[LDA] Ti2NbHfO8 [Pmmm]: mean density of states in a window of roughly ±0.4 eV centred on EF = 0.401 states/eV per atom
[r²SCAN+D3(BJ)] Tl2O, nanosheet: ionisation energy = 5.01 eV
[HSE06] GaIn3PAs2Sb [Pm] (remark: doubtful: it includes the strain energy of another functional's geometry): enthalpy of mixing ΔH_mix from the Pm end members Ga4PAs2Sb and In4PAs2Sb = -5.097 meV per atom
[LDA] Hf3SSe3Te2 [Cm]: mean density of states in a window of roughly ±0.2 eV centred on EF = 0.176 states/eV per atom
[GGA-PBEsol] AlNi [C2/m], (100) slab, thickness t = 16.0 Å: surface energy per unit area = 2.13 J/m²
[MACE-MPA-0 (machine-learned potential)] NbZrHfN3 [P3m1]: formation energy = -1.53 eV per atom
[MACE-MPA-0+D3(BJ) (machine-learned potential)] InTe [P63/mmc], nanosheet, 3 ML: cleaving energy = 0.29 J/m²
[HSE06@PBE] CuPt-ordered InAlP2 [R3m]: calculated bandgap energy = 2.05 eV [measured: Al0.5In0.5P (alloy, F-43m): smallest direct gap = 2.61 eV (film, 6e+17 carriers per cm³, p-type cladding layer in laser structure, photoreflectance)]
[r²SCAN] arsenopyrite FeAsS, Sn at the As position, substituted fraction x = 1/12: maximum local spin moment = 0.843 μB
[GGA-PBE] Tl2As2TiS6 [P-3], (10-10) slab, thickness t = 11.4 Å: average nearest-neighbor distance ⟨dNN⟩ = 2.417 Å, film thickness measured between the outermost atomic centers = 9.781 Å, shortest interatomic distance d_min = 2.185 Å
[GGA-PBEsol] Ga2AlAs2Sb [Imm2], neutral Ga vacancy (next to 4 As), 30-atom cell (remark: doubtful): net spin magnetisation per cell = 0.136 μB, maximum local spin moment = 0.007 μB
[GGA-PBEsol] LiZnSb [F-43m]: bulk elastic modulus = 47 GPa
[PBE+D3(BJ)] ordered GaSe0.75S0.25 [P3m1]: calculated widest band gap in the vicinity of the Fermi level = 0.953 eV, calculated HOMO-LUMO gap = 0.953 eV
[GGA-PBE] MoW3Te2Se6 [Pm] (remark: doubtful: it includes the strain energy of another functional's geometry): formation energy = -0.38 eV per atom
[GGA-PBE] PtSnS4 [C2/m], nanosheet, 2 ML: EA = 4.81 eV
[GGA-PBEsol] InTaScC [P-6m2], neutral Sc-site vacancy, simulation box of 32 atoms: mean density of states in a window of roughly ±0.4 eV centred on EF = 0.438 states/eV per atom
[r²SCAN] ordered In0.4Al0.6As [Cm], neutral As-site vacancy (site 4 of 5), simulation box of 30 atoms (remark: doubtful): net spin magnetisation per cell = 0.111 μB, maximum local spin moment = 0.017 μB
[GGA-PBE] AlYO3, slab cut parallel to the (11-20) plane, ≈8-Å-thick layer, indices in the ordered crystal's lattice basis: ionisation energy = 6.44 eV
[GGA-PBEsol] Pb2Rb2Cl3IBr2 [Pmm2]: formation energy = -1.37 eV per atom
[r²SCAN] PtPdNa4As4 [C2/m]: calculated bandgap energy = 0.00 eV
[MACE-MPA-0 (machine-learned potential)] In2AlGaAsSb3 [Amm2]: bulk elastic modulus = 46 GPa
[GGA-PBEsol] ordered Ba0.5Sr0.5 [Pm-3m]: ρ_calc = 3.396 g/cm3, average nearest-neighbor distance ⟨dNN⟩ = 4.149 Å, mean separation ⟨d⟩ between strontium and its 8 closest neighbors = 4.149 Å, mean separation ⟨d⟩ between barium and its 8 closest neighbors = 4.149 Å
[GGA-PBEsol] LaTe3, Se at the Te position (4-fold site) in a sheet, substituted fraction x = 1/24 (remark: doubtful: the cells may differ in a second way, such as a distortion that only some of them made, so their differences needn't come from the stated change): energy of substitution = -0.86 eV
[GGA-PBE] SnMgN2 [P-6m2], neutral N-site vacancy (next to 2 Mg and 3 Sn), 32 atoms per supercell, pure elements as reference: formation energy = 0.69 eV